Relaxed structures from a DFT study of TaCl5 adsorbed on Si-terminated TaSi2(10-12) precovered with 3.9 N(CH3)2 per nm²

They can include metastable forms and reference structures, such as a clean host or a free molecule. Learned potentials proposed many of the starting structures, and made any amorphous part.

A slab (C12Cl5H36N6Si60Ta28, net moment 0.3 μB), relaxed in rev-vdW-DF2 with the first 45 atoms held:
147
Lattice="14.3049 0 0 -4.6427 10.6756 0 0 0 27.5" pbc="T T F"
Si 10.787 1.638 6
Si 6.519 2.264 6.038
Si -0.298 5.197 6
Si 9.74 5.822 6.038
Si 2.923 8.755 6
Si -1.344 9.381 6.038
Si 13.721 0.529 6.488
Si 2.636 4.087 6.488
Si 5.857 7.646 6.488
Ta 8.317 0.564 6.88
Si 4.068 1.101 6.86
Ta 11.538 4.123 6.88
Si 7.289 4.66 6.86
Ta 0.454 7.681 6.88
Si 10.509 8.218 6.86
Ta 0.257 3.004 7.31
Ta 3.478 6.563 7.31
Ta 6.698 10.121 7.31
Ta 1.67 0.107 7.74
Ta 4.891 3.665 7.74
Ta 8.112 7.224 7.74
Si 9.069 3.049 7.759
Si -2.015 6.607 7.759
Si 1.205 10.166 7.759
Si 12.182 1.921 8.132
Si 1.098 5.48 8.132
Si 4.319 9.038 8.132
Si 6.761 2.045 8.581
Si 2.493 2.671 8.62
Si 9.981 5.604 8.581
Si 5.714 6.229 8.62
Si -1.103 9.162 8.581
Si 8.935 9.788 8.62
Si 9.695 0.936 9.069
Si -1.389 4.494 9.069
Si 1.831 8.053 9.069
Si 0.042 1.508 9.442
Si 3.263 5.067 9.442
Si 6.483 8.625 9.442
Ta 4.291 0.971 9.461
Ta 7.512 4.53 9.461
Ta 10.733 8.088 9.461
Ta 10.536 3.411 9.891
Ta -0.548 6.97 9.891
Ta 2.672 10.528 9.891
Ta 11.947 0.522 10.283
Si 5.035 3.439 10.291
Ta 0.862 4.083 10.298
Si 8.274 7.019 10.299
Ta 4.08 7.633 10.286
Si -2.817 10.559 10.303
Si 8.185 2.31 10.701
Si 11.401 5.867 10.714
Si 0.308 9.425 10.724
Si 4.898 10.171 11.126
Si 2.684 2.475 11.238
Si 12.774 3.074 11.186
Si 1.692 6.632 11.191
Si 9.149 9.6 11.212
Si 5.892 6.064 11.3
Si 5.657 1.353 11.726
Si 8.923 4.908 11.736
Si -2.187 8.488 11.746
Ta 0.299 1.402 11.999
Ta 3.519 4.966 11.998
Ta 6.751 8.556 11.964
Si 10.344 1.913 12.179
Si -0.742 5.463 12.196
Si 2.486 9.03 12.201
Ta 6.512 3.806 12.332
Ta 3.296 0.26 12.379
Ta 9.745 7.381 12.351
Si 12.18 0.363 12.871
Ta 7.905 0.864 12.858
Si 1.065 3.888 12.91
Ta 11.163 4.366 12.878
Si 4.303 7.439 12.924
Ta 0.077 7.938 12.885
Si 4.117 2.7 13.178
Si -3.795 9.804 13.202
Si 7.353 6.336 13.287
Si 5.109 9.873 13.512
Si 8.73 3.249 13.58
Si -2.343 6.786 13.557
Si 0.897 10.321 13.616
Si 12.96 2.576 13.822
Si 1.839 6.132 13.832
N 6.707 0.442 14.823
N -1.263 7.516 14.843
N 9.918 3.854 14.858
N 6.986 6.469 14.992
H -1.994 9.511 14.991
H 10.479 1.806 15.131
H 5.746 2.329 15.055
H 6.018 4.61 15.155
H 9.373 5.885 15.192
H 7.94 8.335 15.187
H 2.94 9.214 15.191
H 8.431 10.668 15.235
H 2.409 3.619 15.265
H -0.573 5.561 15.251
N -0.892 2.064 15.453
N 2.265 5.715 15.487
C -1.687 8.682 15.639
C 6.249 1.568 15.664
C 10.29 2.709 15.727
C 6.155 5.54 15.726
C 7.258 7.679 15.746
C 2.666 10.12 15.743
C 9.648 4.993 15.759
C -0.886 6.455 15.798
H 5.153 5.971 15.91
C 13.192 0.752 16.025
H -0.038 3.918 15.954
C 2.678 4.412 15.977
H 6.324 8.246 15.954
H 7.122 2.033 16.154
H 3.768 4.348 16.158
H 1.88 7.662 16.169
H 3.576 10.548 16.197
H 11.194 2.964 16.296
H 10.565 5.205 16.334
H -2.529 8.419 16.308
H -0.84 9.022 16.256
H 5.553 1.208 16.439
H 9.471 2.498 16.44
C -0.462 3.034 16.444
H -1.746 6.198 16.444
H -0.066 6.8 16.44
H 8.841 4.745 16.472
C 2.396 6.752 16.496
H 1.952 9.867 16.545
H 14.051 0.456 16.653
H 12.281 0.718 16.662
H 6.6 5.293 16.711
H 3.456 7.015 16.695
H 7.721 7.43 16.721
H 2.175 4.196 16.935
Cl 2.643 1.053 16.962
H 0.323 2.598 17.083
H -1.281 3.366 17.118
H 1.956 6.423 17.455
Cl 0.159 9.991 18.747
Ta 3.401 1.187 19.123
Cl 5.248 2.5 19.47
Cl 1.994 3.026 19.521
Cl 2.357 0.03 20.799

A slab (C12Cl5H36N6Si60Ta28, net moment 0.3 μB), relaxed in rev-vdW-DF2 with the first 45 atoms held:
147
Lattice="14.3049 0 0 -4.6427 10.6756 0 0 0 27.5" pbc="T T F"
Si 10.787 1.638 6
Si 6.519 2.264 6.038
Si -0.298 5.197 6
Si 9.74 5.822 6.038
Si 2.923 8.755 6
Si -1.344 9.381 6.038
Si 13.721 0.529 6.488
Si 2.636 4.087 6.488
Si 5.857 7.646 6.488
Ta 8.317 0.564 6.88
Si 4.068 1.101 6.86
Ta 11.538 4.123 6.88
Si 7.289 4.66 6.86
Ta 0.454 7.681 6.88
Si 10.509 8.218 6.86
Ta 0.257 3.004 7.31
Ta 3.478 6.563 7.31
Ta 6.698 10.121 7.31
Ta 1.67 0.107 7.74
Ta 4.891 3.665 7.74
Ta 8.112 7.224 7.74
Si 9.069 3.049 7.759
Si -2.015 6.607 7.759
Si 1.205 10.166 7.759
Si 12.182 1.921 8.132
Si 1.098 5.48 8.132
Si 4.319 9.038 8.132
Si 6.761 2.045 8.581
Si 2.493 2.671 8.62
Si 9.981 5.604 8.581
Si 5.714 6.229 8.62
Si -1.103 9.162 8.581
Si 8.935 9.788 8.62
Si 9.695 0.936 9.069
Si -1.389 4.494 9.069
Si 1.831 8.053 9.069
Si 0.042 1.508 9.442
Si 3.263 5.067 9.442
Si 6.483 8.625 9.442
Ta 4.291 0.971 9.461
Ta 7.512 4.53 9.461
Ta 10.733 8.088 9.461
Ta 10.536 3.411 9.891
Ta -0.548 6.97 9.891
Ta 2.672 10.528 9.891
Ta 11.947 0.521 10.284
Si 5.035 3.44 10.29
Ta 0.862 4.083 10.3
Si 8.274 7.019 10.299
Ta 4.08 7.633 10.286
Si -2.817 10.558 10.303
Si 8.185 2.31 10.701
Si 11.4 5.867 10.713
Si 0.308 9.426 10.722
Si 4.898 10.172 11.127
Si 2.684 2.475 11.237
Si 12.775 3.073 11.186
Si 1.692 6.632 11.188
Si 9.15 9.601 11.216
Si 5.892 6.066 11.303
Si 5.657 1.354 11.725
Si 8.924 4.908 11.735
Si -2.188 8.488 11.746
Ta 0.3 1.402 11.999
Ta 3.519 4.968 11.999
Ta 6.752 8.556 11.964
Si 10.343 1.912 12.178
Si -0.74 5.461 12.192
Si 2.486 9.031 12.201
Ta 6.511 3.807 12.331
Ta 3.296 0.26 12.378
Ta 9.745 7.381 12.352
Si 12.18 0.363 12.873
Ta 7.905 0.864 12.858
Si 1.067 3.89 12.916
Ta 11.163 4.365 12.876
Si 4.301 7.44 12.923
Ta 0.077 7.937 12.882
Si 4.115 2.703 13.176
Si -3.789 9.805 13.206
Si 7.356 6.335 13.289
Si 5.105 9.868 13.514
Si 8.729 3.251 13.578
Si -2.341 6.78 13.55
Si 0.896 10.322 13.613
Si 12.962 2.575 13.826
Si 1.843 6.148 13.826
N 6.703 0.449 14.822
N -1.252 7.488 14.839
N 9.916 3.853 14.855
H 5.738 2.337 15.047
N 6.988 6.475 14.992
H -1.984 9.476 15.005
H 10.475 1.804 15.127
H 5.976 4.637 15.151
H -0.579 5.523 15.224
H 9.379 5.886 15.192
H 7.977 8.324 15.191
H 2.937 9.226 15.206
H 8.429 10.666 15.237
H 2.441 3.674 15.275
N -0.892 2.061 15.459
N 2.264 5.761 15.489
C -1.671 8.645 15.646
C 6.247 1.58 15.655
C 10.285 2.707 15.723
C 6.143 5.561 15.728
C 2.658 10.135 15.749
C 9.645 4.992 15.759
C -0.888 6.411 15.782
C 7.289 7.676 15.752
H 5.152 6.015 15.924
C 13.171 0.75 16.03
H -0.006 3.896 15.977
C 2.674 4.467 15.998
H 6.367 8.258 15.972
H 7.12 2.051 16.14
H 3.755 4.413 16.226
H 1.841 7.705 16.151
H 3.563 10.566 16.21
H 11.187 2.96 16.295
H 10.559 5.197 16.341
H -2.503 8.38 16.324
H -0.814 8.984 16.255
H 5.556 1.23 16.438
H 9.465 2.495 16.434
H -1.754 6.154 16.42
H -0.069 6.741 16.433
Cl 2.607 1.15 16.513
C -0.486 3.035 16.457
H 8.831 4.746 16.465
C 2.379 6.809 16.485
H 1.936 9.883 16.549
H 12.244 0.719 16.641
H 14.011 0.451 16.68
H 6.59 5.296 16.706
H 3.433 7.095 16.68
H 7.758 7.413 16.719
H 2.136 4.243 16.937
H 0.248 2.583 17.144
H -1.327 3.406 17.081
H 1.947 6.48 17.45
Cl 4.546 2.643 18.734
Ta 2.966 0.893 18.755
Cl -3.262 9.83 18.838
Cl -0.017 10.081 19.317
Cl 1.688 2.102 20.225

A slab (C12Cl5H36N6Si60Ta28), relaxed in rev-vdW-DF2 with the first 45 atoms held:
147
Lattice="14.3049 0 0 -4.6427 10.6756 0 0 0 27.5" pbc="T T F"
Si 10.787 1.638 6
Si 6.519 2.264 6.038
Si -0.298 5.197 6
Si 9.74 5.822 6.038
Si 2.923 8.755 6
Si -1.344 9.381 6.038
Si 13.721 0.529 6.488
Si 2.636 4.087 6.488
Si 5.857 7.646 6.488
Ta 8.317 0.564 6.88
Si 4.068 1.101 6.86
Ta 11.538 4.123 6.88
Si 7.289 4.66 6.86
Ta 0.454 7.681 6.88
Si 10.509 8.218 6.86
Ta 0.257 3.004 7.31
Ta 3.478 6.563 7.31
Ta 6.698 10.121 7.31
Ta 1.67 0.107 7.74
Ta 4.891 3.665 7.74
Ta 8.112 7.224 7.74
Si 9.069 3.049 7.759
Si -2.015 6.607 7.759
Si 1.205 10.166 7.759
Si 12.182 1.921 8.132
Si 1.098 5.48 8.132
Si 4.319 9.038 8.132
Si 6.761 2.045 8.581
Si 2.493 2.671 8.62
Si 9.981 5.604 8.581
Si 5.714 6.229 8.62
Si -1.103 9.162 8.581
Si 8.935 9.788 8.62
Si 9.695 0.936 9.069
Si -1.389 4.494 9.069
Si 1.831 8.053 9.069
Si 0.042 1.508 9.442
Si 3.263 5.067 9.442
Si 6.483 8.625 9.442
Ta 4.291 0.971 9.461
Ta 7.512 4.53 9.461
Ta 10.733 8.088 9.461
Ta 10.536 3.411 9.891
Ta -0.548 6.97 9.891
Ta 2.672 10.528 9.891
Ta 11.951 0.518 10.301
Si 5.072 3.444 10.349
Ta 0.874 4.077 10.294
Ta 4.104 7.624 10.276
Si -2.79 10.573 10.331
Si 8.255 7.027 10.352
Si 8.169 2.319 10.699
Si 11.368 5.888 10.701
Si 0.304 9.428 10.692
Si 1.704 6.688 11.124
Si 2.689 2.407 11.175
Si 12.78 3.08 11.159
Si 4.882 10.195 11.173
Si 9.107 9.553 11.257
Si 5.946 6.015 11.415
Si 5.716 1.292 11.656
Si -2.229 8.474 11.732
Si 8.887 4.944 11.755
Ta 3.505 5.009 11.945
Ta 0.252 1.405 12.01
Ta 6.694 8.558 11.973
Si 10.357 1.901 12.114
Si -0.641 5.395 12.108
Si 2.537 9.009 12.15
Ta 3.324 0.227 12.519
Ta 9.749 7.358 12.474
Ta 6.496 3.699 12.568
Ta 0.026 7.929 12.788
Si 12.158 0.505 12.907
Ta 7.944 0.873 12.897
Si 1.125 3.757 12.895
Ta 11.208 4.371 12.86
Si 4.327 7.547 12.875
Si -3.679 9.882 13.131
Si 3.969 2.893 13.202
Si 8.87 3.236 13.448
Si 1.667 5.997 13.448
Si -2.166 6.696 13.442
Si 7.361 6.506 13.451
Si 0.986 10.169 13.539
Si -1.162 2.89 13.896
Si 5.466 10.127 13.878
N 10.064 8.808 14.503
H 4.892 5.559 14.735
N 9.945 3.848 14.771
N 0.999 6.996 14.8
H 7.938 8.885 14.791
Ta 5.351 1.54 14.922
H 2.559 8.396 14.921
H 9.371 5.849 14.996
H 8.785 10.432 14.976
Cl 3.255 0.157 15.139
H 0.78 1.171 15.125
H 10.434 1.822 15.061
Cl 6.561 3.69 15.146
N 6.734 6.536 15.118
H -0.453 5.502 15.173
H 4.747 7.244 15.245
H -2.281 8.282 15.2
C 8.855 9.355 15.156
Cl 7.663 0.855 15.369
Cl 3.389 3.272 15.41
C 5.333 6.315 15.395
N -0.653 2.647 15.572
C 9.645 4.996 15.624
C 1.873 7.868 15.594
C -3.294 8.447 15.591
C 10.262 2.72 15.659
C 0.139 6.24 15.726
N 5.691 9.982 15.653
H 11.982 0.639 15.888
C 0.369 1.703 15.992
H 3.91 8.907 16.001
H 10.668 7.529 16.093
H 1.268 8.61 16.142
H 11.151 2.943 16.245
H 10.548 5.263 16.2
H 8.492 7.103 16.16
H 8.93 9.212 16.24
H 9.419 2.537 16.345
H 8.833 4.75 16.326
H -0.54 6.931 16.254
C 7.429 6.933 16.331
H 2.457 7.271 16.319
H -3.236 9.259 16.332
H -1.716 4.283 16.397
H 5.191 5.983 16.439
C 11.28 0.042 16.479
H 1.208 2.224 16.484
H 0.765 5.717 16.471
C 4.724 9.366 16.554
H -0.036 0.968 16.715
C -1.056 3.462 16.705
H 7.009 7.865 16.742
H 7.323 6.146 17.102
H 7.208 10.033 17.135
H 10.736 0.73 17.157
H -0.166 3.897 17.194
H 5.201 8.588 17.18
H 4.289 10.115 17.242
Cl 5.286 1.4 17.324
H 12.731 2.858 17.478

A slab (C12Cl5H36N6Si60Ta28, net moment 0.3 μB), relaxed in rev-vdW-DF2 with the first 45 atoms held:
147
Lattice="14.3049 0 0 -4.6427 10.6756 0 0 0 27.5" pbc="T T F"
Si 10.787 1.638 6
Si 6.519 2.264 6.038
Si -0.298 5.197 6
Si 9.74 5.822 6.038
Si 2.923 8.755 6
Si -1.344 9.381 6.038
Si 13.721 0.529 6.488
Si 2.636 4.087 6.488
Si 5.857 7.646 6.488
Ta 8.317 0.564 6.88
Si 4.068 1.101 6.86
Ta 11.538 4.123 6.88
Si 7.289 4.66 6.86
Ta 0.454 7.681 6.88
Si 10.509 8.218 6.86
Ta 0.257 3.004 7.31
Ta 3.478 6.563 7.31
Ta 6.698 10.121 7.31
Ta 1.67 0.107 7.74
Ta 4.891 3.665 7.74
Ta 8.112 7.224 7.74
Si 9.069 3.049 7.759
Si -2.015 6.607 7.759
Si 1.205 10.166 7.759
Si 12.182 1.921 8.132
Si 1.098 5.48 8.132
Si 4.319 9.038 8.132
Si 6.761 2.045 8.581
Si 2.493 2.671 8.62
Si 9.981 5.604 8.581
Si 5.714 6.229 8.62
Si -1.103 9.162 8.581
Si 8.935 9.788 8.62
Si 9.695 0.936 9.069
Si -1.389 4.494 9.069
Si 1.831 8.053 9.069
Si 0.042 1.508 9.442
Si 3.263 5.067 9.442
Si 6.483 8.625 9.442
Ta 4.291 0.971 9.461
Ta 7.512 4.53 9.461
Ta 10.733 8.088 9.461
Ta 10.536 3.411 9.891
Ta -0.548 6.97 9.891
Ta 2.672 10.528 9.891
Ta 11.948 0.527 10.294
Si 5.035 3.44 10.287
Ta 0.861 4.084 10.292
Si 8.273 7.02 10.3
Ta 4.081 7.636 10.286
Si -2.815 10.554 10.298
Si 8.187 2.31 10.701
Si 11.402 5.865 10.718
Si 0.312 9.424 10.721
Si 4.901 10.179 11.13
Si 2.68 2.473 11.231
Si 12.767 3.077 11.19
Si 1.695 6.632 11.191
Si 9.14 9.597 11.211
Si 5.892 6.065 11.296
Si 5.655 1.354 11.72
Si 8.927 4.909 11.731
Si -2.174 8.473 11.735
Ta 0.292 1.41 12.001
Ta 3.519 4.964 11.995
Ta 6.751 8.556 11.967
Si 10.355 1.908 12.194
Si -0.74 5.467 12.205
Si 2.493 9.029 12.2
Ta 6.511 3.805 12.323
Ta 3.292 0.258 12.37
Ta 9.753 7.381 12.355
Si 12.195 0.376 12.907
Ta 7.898 0.867 12.859
Si 1.077 3.895 12.891
Ta 11.165 4.373 12.895
Si 4.31 7.437 12.926
Ta 0.084 7.94 12.884
Si 4.115 2.701 13.169
Si -3.765 9.795 13.162
Si 7.352 6.336 13.279
Si 5.104 9.879 13.516
Si 8.725 3.255 13.562
Si -2.332 6.795 13.584
Si 0.892 10.32 13.597
Si 1.843 6.114 13.836
Si 13.027 2.686 13.85
N 6.674 0.435 14.824
N -1.24 7.573 14.849
N 9.888 3.844 14.858
N 6.96 6.418 14.977
H -2.011 9.56 14.978
H 10.473 1.795 15.102
H 5.7 2.312 15.061
H 2.264 3.544 15.242
H 6.253 4.448 15.163
H 9.351 5.874 15.224
H 7.715 8.374 15.2
H 2.919 9.211 15.179
H 14.054 0.283 15.264
H -0.477 5.647 15.315
N -0.868 2.286 15.513
N 2.279 5.644 15.481
C -1.682 8.745 15.632
C 6.187 1.543 15.672
C 10.178 2.658 15.711
C 6.179 5.42 15.676
H 5.109 5.7 15.704
C 7.075 7.654 15.731
C 2.633 10.111 15.737
C 9.62 4.971 15.777
C -0.808 6.556 15.828
C -0.091 1.135 15.94
H 6.082 8.127 15.883
H 0.999 1.346 15.962
C 2.6 4.311 15.955
H 3.685 4.166 16.123
H 7.038 1.996 16.206
H -1.628 4.099 16.247
H 2.094 7.617 16.169
H -0.831 9.111 16.233
H 3.532 10.541 16.208
H 9.286 2.393 16.305
H -2.511 8.472 16.312
H 5.461 1.169 16.418
H 10.985 2.894 16.412
H 10.535 5.169 16.36
H 0.021 6.951 16.43
H 8.811 4.715 16.483
H -1.643 6.308 16.51
C 2.511 6.657 16.494
H 1.913 9.841 16.531
C -0.98 3.277 16.57
H 6.53 5.301 16.719
H 3.589 6.809 16.704
H 7.503 7.459 16.732
H 0.004 3.704 16.844
H 2.093 4.124 16.921
H 13.902 0.828 16.954
Cl 6.442 10.617 17.438
H 12.895 2.825 17.484
H 2.033 6.375 17.451
Cl 8.61 1.41 18.99
Cl 3.248 8.901 19.178
Ta 5.205 10.1 19.31
Cl 6.397 8.088 19.511
Cl 10.586 0.15 21.337

A slab (C12Cl5H36N6Si60Ta28), relaxed in rev-vdW-DF2 with the first 45 atoms held:
147
Lattice="14.3049 0 0 -4.6427 10.6756 0 0 0 27.5" pbc="T T F"
Si 10.787 1.638 6
Si 6.519 2.264 6.038
Si -0.298 5.197 6
Si 9.74 5.822 6.038
Si 2.923 8.755 6
Si -1.344 9.381 6.038
Si 13.721 0.529 6.488
Si 2.636 4.087 6.488
Si 5.857 7.646 6.488
Ta 8.317 0.564 6.88
Si 4.068 1.101 6.86
Ta 11.538 4.123 6.88
Si 7.289 4.66 6.86
Ta 0.454 7.681 6.88
Si 10.509 8.218 6.86
Ta 0.257 3.004 7.31
Ta 3.478 6.563 7.31
Ta 6.698 10.121 7.31
Ta 1.67 0.107 7.74
Ta 4.891 3.665 7.74
Ta 8.112 7.224 7.74
Si 9.069 3.049 7.759
Si -2.015 6.607 7.759
Si 1.205 10.166 7.759
Si 12.182 1.921 8.132
Si 1.098 5.48 8.132
Si 4.319 9.038 8.132
Si 6.761 2.045 8.581
Si 2.493 2.671 8.62
Si 9.981 5.604 8.581
Si 5.714 6.229 8.62
Si -1.103 9.162 8.581
Si 8.935 9.788 8.62
Si 9.695 0.936 9.069
Si -1.389 4.494 9.069
Si 1.831 8.053 9.069
Si 0.042 1.508 9.442
Si 3.263 5.067 9.442
Si 6.483 8.625 9.442
Ta 4.291 0.971 9.461
Ta 7.512 4.53 9.461
Ta 10.733 8.088 9.461
Ta 10.536 3.411 9.891
Ta -0.548 6.97 9.891
Ta 2.672 10.528 9.891
Ta 11.952 0.507 10.307
Ta 0.872 4.074 10.268
Si 8.265 7.03 10.307
Ta 4.103 7.627 10.281
Si 5.068 3.452 10.364
Si -2.801 10.59 10.357
Si 8.182 2.313 10.694
Si 11.387 5.883 10.667
Si 0.296 9.431 10.669
Si 12.776 3.072 11.148
Si 1.697 6.654 11.119
Si 2.637 2.409 11.242
Si 4.899 10.198 11.167
Si 9.115 9.589 11.329
Si 5.896 6 11.369
Si 5.716 1.273 11.663
Si 8.902 4.902 11.724
Si -2.251 8.507 11.778
Ta 0.251 1.413 12.039
Ta 3.461 5.026 11.988
Ta 6.711 8.536 11.97
Si -0.712 5.399 12.102
Si 2.524 9.004 12.108
Si 10.407 1.872 12.155
Ta 9.764 7.326 12.351
Ta 3.356 0.205 12.52
Ta 6.536 3.701 12.549
Ta 0.043 7.932 12.697
Ta 11.197 4.408 12.807
Ta 7.936 0.875 12.864
Si 1.163 3.991 12.861
Si 4.29 7.551 12.903
Si 12.17 0.393 12.952
Si 4.048 2.892 13.159
Si 7.411 6.378 13.249
Si -3.689 9.89 13.322
Si 8.925 3.215 13.456
Si -2.154 6.746 13.493
Si 1.048 10.034 13.638
Si -0.996 3.221 13.837
Si 5.291 9.922 13.8
Si 1.864 6.488 13.86
N 10.002 3.853 14.778
H 5.099 5.525 14.842
Ta 5.439 1.508 14.857
N 6.938 6.548 14.925
H 10.592 1.845 15.027
H 9.378 5.844 15.031
N -3.98 9.365 15.001
Cl 3.299 0.168 15.074
Cl 6.624 3.678 15.114
H 13.516 0.201 15.262
Cl 7.773 0.946 15.328
Cl 3.503 3.147 15.324
H 4.991 7.235 15.255
H 8.606 7.752 15.33
C 5.6 6.325 15.395
H -2.302 8.094 15.354
N -0.552 3.391 15.528
H 0.1 7.816 15.519
H 0.952 1.921 15.57
C 10.454 2.743 15.638
C 9.647 4.984 15.646
N 1.839 6.596 15.617
N 5.354 9.704 15.572
H 3.526 8.617 15.675
H -1.747 5.11 15.761
C 7.695 7.392 15.827
C -3.155 8.539 15.883
C 9.456 10.161 15.853
H 11.638 0.303 15.966
H 11.408 2.986 16.118
H 7.093 8.264 16.105
C 0.439 2.617 16.244
H 3.465 5.39 16.214
C 0.883 7.519 16.234
C -1.055 4.483 16.342
H 8.808 4.72 16.313
H 10.52 5.254 16.26
H 10.551 7.729 16.337
C 4.273 9.082 16.335
H 9.694 2.543 16.41
H 8.77 9.52 16.425
H 5.602 6.072 16.471
C 6.188 10.459 16.491
H 0.403 0.041 16.585
C 2.665 5.988 16.646
H 1.378 8.44 16.597
H 1.196 3.28 16.698
H -0.214 5.118 16.665
H 7.971 6.841 16.748
H -2.745 9.156 16.702
H 10.231 0.528 17.048
H 4.683 8.306 17.008
H 3.754 9.819 16.971
H -0.028 2.044 17.068
H 0.392 7.04 17.101
Cl 5.366 1.342 17.265
H -1.567 4.119 17.256
H 2.06 5.329 17.3
H 3.11 6.762 17.297
H 6.642 9.793 17.251

A slab (C12Cl5H36N6Si60Ta28), relaxed in rev-vdW-DF2 with the first 45 atoms held:
147
Lattice="14.3049 0 0 -4.6427 10.6756 0 0 0 27.5" pbc="T T F"
Si 10.787 1.638 6
Si 6.519 2.264 6.038
Si -0.298 5.197 6
Si 9.74 5.822 6.038
Si 2.923 8.755 6
Si -1.344 9.381 6.038
Si 13.721 0.529 6.488
Si 2.636 4.087 6.488
Si 5.857 7.646 6.488
Ta 8.317 0.564 6.88
Si 4.068 1.101 6.86
Ta 11.538 4.123 6.88
Si 7.289 4.66 6.86
Ta 0.454 7.681 6.88
Si 10.509 8.218 6.86
Ta 0.257 3.004 7.31
Ta 3.478 6.563 7.31
Ta 6.698 10.121 7.31
Ta 1.67 0.107 7.74
Ta 4.891 3.665 7.74
Ta 8.112 7.224 7.74
Si 9.069 3.049 7.759
Si -2.015 6.607 7.759
Si 1.205 10.166 7.759
Si 12.182 1.921 8.132
Si 1.098 5.48 8.132
Si 4.319 9.038 8.132
Si 6.761 2.045 8.581
Si 2.493 2.671 8.62
Si 9.981 5.604 8.581
Si 5.714 6.229 8.62
Si -1.103 9.162 8.581
Si 8.935 9.788 8.62
Si 9.695 0.936 9.069
Si -1.389 4.494 9.069
Si 1.831 8.053 9.069
Si 0.042 1.508 9.442
Si 3.263 5.067 9.442
Si 6.483 8.625 9.442
Ta 4.291 0.971 9.461
Ta 7.512 4.53 9.461
Ta 10.733 8.088 9.461
Ta 10.536 3.411 9.891
Ta -0.548 6.97 9.891
Ta 2.672 10.528 9.891
Si 5.059 3.463 10.299
Ta 0.874 4.092 10.307
Si 8.274 7.031 10.29
Ta 4.078 7.64 10.279
Si -2.851 10.576 10.289
Ta 11.944 0.53 10.383
Si 8.139 2.31 10.698
Si 11.419 5.87 10.704
Si 0.333 9.424 10.709
Si 12.817 3.106 11.126
Si 1.7 6.665 11.111
Si 4.905 10.188 11.14
Si 2.714 2.483 11.249
Si 5.91 6.035 11.3
Si 9.081 9.646 11.412
Si -2.17 8.495 11.678
Si 5.701 1.36 11.754
Si 8.889 4.934 11.818
Ta 0.353 1.442 12.015
Ta 3.512 4.991 11.959
Ta 6.686 8.505 11.952
Si 10.26 1.965 12.11
Si -0.638 5.477 12.142
Si 2.529 9.021 12.117
Ta 3.318 0.248 12.289
Ta 6.528 3.778 12.345
Ta 9.777 7.352 12.315
Ta 11.258 4.367 12.819
Ta 8.001 0.843 12.898
Si 1.207 3.958 12.882
Si 4.337 7.488 12.913
Ta 0.099 7.983 12.89
Si 12.327 1.478 13.191
Si 4.14 2.827 13.298
Si 7.428 6.402 13.271
Si -3.553 9.82 13.325
Si -2.267 6.799 13.435
Si 2.051 6.388 13.58
Si 0.79 10.453 13.594
Si 8.774 3.268 13.655
Si 5.6 10.156 13.661
Si -0.837 3.471 14.058
H 6.223 4.106 14.635
H 8.232 9.478 14.555
N 11.586 0.467 14.691
H 4.994 5.39 14.853
N 7.017 6.056 14.93
Ta 2.392 8.999 14.934
N 3.915 2.681 15.042
H 11.138 4.28 14.96
N -3.3 9.632 15.054
H 2.312 0.818 15.183
C 5.999 5.07 15.182
H 5.797 1.78 15.289
H 2.055 3.672 15.274
N 9.079 3.764 15.313
H 10.005 7.807 15.343
C 7.948 10.245 15.29
Cl 7.822 0.65 15.365
H 10.236 1.952 15.361
Cl 0.01 8.263 15.387
H 13.486 0.132 15.58
C 10.253 4.545 15.613
H 10.099 5.635 15.559
H -1.194 5.712 15.616
Cl 4.93 8.932 15.585
H 7.956 7.734 15.736
C 11.037 1.328 15.765
N -0.641 3.674 15.79
Cl 2.581 6.512 15.775
C -2.584 10.636 15.822
C 4.896 2.008 15.867
C 2.876 3.251 15.869
C 10.588 8.541 15.911
C 7.432 6.839 16.077
H 11.825 1.971 16.173
H 5.955 4.796 16.248
H 7.51 9.767 16.178
H -1.65 10.216 16.233
H 4.524 1.063 16.305
H 0.041 1.759 16.323
H 7.374 2.975 16.281
C -0.806 5.004 16.364
H -2.846 8.016 16.35
H 2.458 2.476 16.532
C 8.332 3.438 16.52
H 3.28 4.051 16.519
H 10.628 0.688 16.561
H 10.646 4.291 16.616
H 1.45 0.305 16.682
H 5.194 2.66 16.712
H 0.153 5.41 16.731
H 8.123 6.277 16.734
H 6.568 7.158 16.682
C -0.235 2.71 16.79
H 9.975 8.922 16.755
H 8.136 4.341 17.122
H 8.902 2.732 17.155
H -1.514 4.977 17.216
H 0.633 3.075 17.366
Cl 2.2 9.257 17.364
H -1.045 2.521 17.524
